Crystal & Symmetry & Case & Method & Remark & Result \\
\hline
bare Mo(110) & - & band of the antisymmetric Mo-N stretch of NH2 bonded to two Mo (2 modes per cell) at the reacting site after the step N2H4 → NH2* + NH2* (N2H4 dissociates at its N-N bond), 1.1 nm² cell & PBEsol & the product may have lower forms & mean internuclear distance r of the bonds taking part in the stretch 2.160 Å \\
first transition state in the aqueous cleavage of the Si-O bond of Si(CH3)2(OH)-OSi(OH)3 (a cluster model of a low-k organosilicate) by HF with HCl & - & 3 further explicit waters, etchant at 1 mol/L, its parts already together, associative path; at this point: Si-F forms and 2 H transfers & ωB97M-V/SMD//B3LYP-D4 & - & bond order (Wiberg) of the Si–O linkage to the departing fragment 0.72; partial charge on the central Si from IAO population analysis 1.69 e; IAO partial charge of the leaving oxygen atom -1.00 e; Si-F Wiberg bond order (forming bond) 0.22 \\
wurtzite AlN with 8.33% Ca and 8.33% Zr on the cation sublattice & - & (0001) film at -1% biaxial strain, one quasi-random Al40Ca4Zr4N48 cell, lowest unconstrained path found for polarization reversal in 48 formula units & r2SCAN+rVV10 & not checked against measurements & polarization reversal barrier 74.6 meV per formula unit \\
perovskite BaTiO3 with 4 Ca for Ba and 4 Hf for Ti in 8 formula units & - & one quasi-random cell, stress-free & HSE06 on r2SCAN+rVV10 geometries & not checked against measurements; the perovskite cell's tilts and polarity may come from its cation order & formation energy relative to 0.5 perovskite BaTiO$_3$ + 0.5 perovskite CaHfO$_3$ 169.8 meV per formula unit \\
gas-phase ion-pair formation e⁻ + Fe(CO)4(NCMe) → Fe(CO)3(NCMe)⁻ (rearranged) + CO⁺ + e⁻ & - & NCMe: acetonitrile & PBE0-D3(BJ)//ωB97X-D3(BJ) & not checked against measurements; the double hybrid and the other functionals disagree & thermochemical onset at 0 K 13.45 eV \\
nickel monoaluminide & No. 221 & randomly distributed substitutional P on Al sites, 2.8 per 100 lattice sites, or 6% of the Al sites & PBEsol & - & typical nearest-neighbor distance d(P–P) 4.41 Å; typical separation of P from its nearest Al neighbour 2.87 Å; typical separation of P from its nearest Ni neighbour 2.33 Å; typical nearest-neighbor distance d(Al–Al) 2.82 Å; typical separation of Al from its nearest Ni neighbour 2.46 Å; typical nearest-neighbor distance d(Ni–Ni) 2.82 Å \\
α-PbO2-type TiO2 with 1 Y for Ti and 1 V for Ti in 16 formula units & - & lowest arrangement found, stress-free & HSE06 on r2SCAN+rVV10 geometries & the same calculation in r2SCAN+rVV10 missed its lab check; the rutile cell can't hold a distortion that may lower it; these methods wrongly put other TiO2 phases below rutile; the α-PbO2-type cell's phonons weren't tested & E$_{rel}$ (rutile reference) -23.9 meV per formula unit \\
stack of 6 WS$_2$ monolayers in AbA BcB AbA CaC AbA BcB order & - & sites lettered from the bottom, anions in capitals & r2SCAN+rVV10 & not checked against measurements & energy of the valence band top at the Gamma point measured from the vacuum level above -5.357 eV; layer-resolved VBM weight (layer 1, numbered bottom to top) 7 %; layer-resolved VBM weight (layer 2, numbered bottom to top) 29 %; layer-resolved VBM weight (layer 3, numbered bottom to top) 32 %; layer-resolved VBM weight (layer 4, numbered bottom to top) 19 %; layer-resolved VBM weight (layer 5, numbered bottom to top) 11 % \\
gaseous Zr(NHMe)(NMe2)3⁻ & - & doublet, anion of: tris(dimethylamido)(methylamido)zirconium & ωB97X-D3(BJ) & the ion is at best metastable & minimum Hirshfeld spin population on a single dimethylamido ligand 0.05; highest sum of Hirshfeld atomic spin populations over one dimethylamido ligand 0.10 \\
gaseous Sn(NMe2)2 & - & name: bis(dimethylamido)tin & binary-encounter-Bethe (BEB) theory on G0W0 levels//ωB97X-D3(BJ) & not checked against measurements & electron-impact TICS at 8 eV 0.0567 Å²; electron-impact TICS at 10 eV 0.975 Å²; electron-impact TICS at 12 eV 2.22 Å²; electron-impact TICS at 15 eV 4.56 Å²; electron-impact TICS at 20 eV 9.54 Å²; electron-impact TICS at 30 eV 16.4 Å² \\
IGZO & No. 10 & $\mathrm{N_{O}}$-$\mathrm{Li_{Zn}}$ pair, with its cations ordered, on the O site with 2 Ga + 2 Zn neighbours at a mean 2.03 Å, net spin 1 μB at charge +1 and 0 μB at charge 0 & r2SCAN + one-dimensional multiphonon theory with HSE06 coupling & one charge is never the lowest (negative U); the spin is unsure; other routes probably dominate; such values missed their lab check badly, and real capture can be far faster & direct multiphonon-emission cross section for conduction-band electron capture at 300 K, q = +1 1.4e-15 cm² \\
SiO$_2$ α-quartz (0001) with 9.7 Q2 (geminal) silanols per nm² & - & one impact of a neutral 25 eV Ar atom, incident along the normal, on a line that passes 1.53 Å from O at the top and 1.77 Å from H 0.1 Å below the top, slab at 0 K, at the moment of the greatest force on the projectile & RPBE on r2SCAN geometries & not checked against measurements; one trajectory, not a mean & E$_{pot}$ − E$_{pot}$(slab at rest, projectile at ∞) 10.90 eV \\
gaseous Me2SO & - & name: dimethyl sulfoxide & binary-encounter-Bethe (BEB) theory on G0W0 levels//ωB97X-D3(BJ) & this method missed its lab check & maximum total electron-impact ionization cross section 11.3 Å² \\
clean InSb(110) & - & neutral As atom on Sb's site, 1.80 nm² cell & rev-vdW-DF2//r2SCAN+rVV10 & r2SCAN+rVV10 missed its lab check & segregation energy, 6th atomic layer → first (top) atomic layer (negative = favourable) 0.13 eV; segregation energy from the sixth atomic layer to the second atomic layer, negative if favourable -0.01 eV; subsurface segregation energy from layer 6 to layer 3, negative if favored 0.05 eV; layer-6-to-layer-4 segregation energy, negative values favour segregation 0.00 eV \\
B-niobium pentoxide & - & $\mathrm{Rh_{Nb}}$ & HSE06 & less sure for a partly filled d or f shell; a charge may not be stable; the host's gap is unsure & acceptor ionization energy (0/-) 1.81 eV; acceptor level (0/-) below E$_c$ 2.28 eV; double acceptor level (-/2-) above E$_v$ 1.85 eV; double acceptor level (-/2-) below E$_c$ 2.23 eV \\
formation of Ru(SiH2Cl)Cl3 from RuCl4 and SiH2 via gas-phase insertion & - & - & ωB97M-V//ωB97X-D3(BJ) & this method missed its lab check on transition metals' reaction enthalpies; a ground state's spin is unsure & molar reaction enthalpy Δ$_r$H at T = 298 K -367.1 kJ/mol; ΔG$_{rxn}$ (100 °C, 1 bar) -315.9 kJ/mol; ΔG$_{rxn}$ (200 °C, 1 bar) -301.9 kJ/mol; ΔG$_{rxn}$ (300 °C, 1 bar) -287.9 kJ/mol; ΔG$_{rxn}$ (400 °C, 1 bar) -274.0 kJ/mol \\